With r2SCAN+rVV10, we obtain for rutile TiO2 with 1 Nd for Ti and 1 Ta for Ti in 16 formula units (lowest arrangement found, stress-free, space group Cm) (remark: not checked against measurements; the rutile cell is partly reconstructed; the rutile cell can't hold a distortion that may lower it) an effective coordination number of Nd of 6.1, a largest displacement of Nd from its ideal site of 0.44 Å, a mean bond length of Ta of 1.981 Å, a shortest bond of Ta of 1.918 Å, an effective coordination number of Ta of 5.9 and a largest displacement of Ta from its ideal site of 0.10 Å.

Calculations on a free-standing (111) film of 3 cation layers cut from polar orthorhombic (Pca21) HfO2 (polar axis c, with 4 × (O replaced by 2 F) on each face per 45 Å² cell) with r2SCAN+rVV10 (remark: not checked against measurements) yield an energy of the crystal that it was cut from relative to the bulk monoclinic (P21/c) phase of 44.8 meV per cation.

Calculations on an In atom (bonded to 5 O and 1 H; to 5 O without the defect; 2.04 Å from the defect) at an O vacancy holding one H (charge -1; as H on metal; the missing O was bonded to 4 In; nearest metals In at 1.7 Å, In at 2.4 Å, In at 2.5 Å, In at 2.5 Å and Zn at 2.8 Å) in In-Zn-O in the amorphous phase (In:Zn at. ratio 2:1) with DFT (r2SCAN) (remark: not checked against measurements; a learned potential made the glass; it may ionize in a larger cell; metals trap two of the electrons, and in HSE06 such forms are almost never as stable as charge +1; includes a lasting rearrangement of the glass; without the cell's charged background, about 0.2 eV higher per unit of positive charge; with the core hole its sign may differ) yield an initial-state In 1s binding-energy shift (relative to its element's mean in the defect-free film) of 0.35 eV and an initial-state In 1s binding-energy shift (relative to the same atom without the defect) of 0.38 eV.

With HSE06-D3(BJ)//r2SCAN+rVV10 with a ωB97M-V cluster correction, we obtain for the reaction Ga-O-H* + SiMe3(NMe2) → Ga-O-SiMe3* + HNMe2 (next cycle's ligand exchange; following O-H* + GaMe3 → O-GaMe2* + CH4 and then O-GaMe2* + H2O → O-GaMe(OH)* + CH4 and then O-GaMe(OH)* + H2O → O-Ga(OH)2* + CH4; the grafted Ga is bonded to one O and one OH of the surface) on α-cristobalite SiO2(101) with 4.9 single silanols per nm² (1.63 nm² cell) (remark: r2SCAN+rVV10 missed its lab check on barriers; a higher saddle may lie on the way; the barrier may be largely the molecule's release from another site; the starting surface has a lower form) an activation barrier (from the adsorbed state) of 1.41 eV, a transition-state energy (relative to the separated reactants) of -0.06 eV and a reverse barrier (from the adsorbed products) of 1.10 eV.

With RPBE + harmonic transition-state theory on rescaled rev-vdW-DF2 geometries and vibrations, we obtain for O out-diffusion at the Ru(0001) surface (least strongly bound atom of the O adlayer (10.5 nm⁻², 6 per cell), from its lowest-energy site within 2.15 Å below the surface to its lowest-energy adsorption site, other adatoms remaining on the surface) (remark: not checked against measurements) a log10 of the rate constant in s⁻¹ (200 °C) of -0.2, a log10 of the rate constant in s⁻¹ (300 °C) of 2.2 and a log10 of the rate constant in s⁻¹ (400 °C) of 3.8.

With HSE06 on r2SCAN geometries, we obtain for an O atom (bonded to 4 In; 3.85 Å from the defect) at interstitial H (charge +1; as a hydroxyl; nearest metals Zn at 2.5 Å, In at 2.6 Å, In at 2.7 Å, In at 2.9 Å and In at 3.1 Å) in In-Zn-O in the amorphous phase (In:Zn at. ratio 5:1) (remark: such values missed their lab check; a learned potential made the glass) a quadrupole coupling C_Q of ¹⁷O of -1.95 MHz.

Calculations on the reaction Sc(Me-amd)3(g) + SiH3CH3(g) → ScSi(s) + 3 C2H4(g) + 6 HCN(g) + 11/2 H2(g) + CH4(g) (Me-amd: N,N'-dimethylacetamidinate) with RPBE//rev-vdW-DF2 (remark: this method missed its lab check, putting depositions too far uphill) yield an electronic reaction energy of 11.61 eV, a reaction free energy with each gas at 1 bar (200 °C) of 0.91 eV, a reaction free energy with each gas at 1 bar (300 °C) of -0.97 eV and a reaction free energy with each gas at 1 bar (400 °C) of -2.86 eV.

With ωB97M-V/C-PCM//B3LYP-D4, we obtain for the aqueous cleavage of the Si-N bond of Si(OH)3-NH2 (a cluster model of silicon nitride) by HF2⁻ (1 further explicit water, etchant at 1 mol/L, associative path) (remark: this method missed its lab check; with so few waters the separated reactants lie too high, so the etchant seems too reactive) a Gibbs energy of the product complex relative to the separated reactants (25 °C) of -44.7 kJ/mol.